Calculated properties

mBEEF run on CaZrP in P4/nmm, (100) surface plane, 10.2 Å film (remark: doubtful: it includes the strain energy of another functional's geometry) finished: surface energy σ = 1.17 J/m2